Simulation summary

lone Pb ad-atom on Au(100)
functional: r2SCAN+rVV10
adatom–surface-atom exchange energy: 0.385 eV

a single W adatom on Cu(111) with Au in a quarter of its top layer
functional: r2SCAN+rVV10
remark: the added element's arrangement is assumed
adatom–surface-atom exchange energy: -1.615 eV

lone Ir ad-atom on Pt(100)
functional: r2SCAN+rVV10
remark: functionals disagree on its spin
adatom–surface-atom exchange energy: -0.343 eV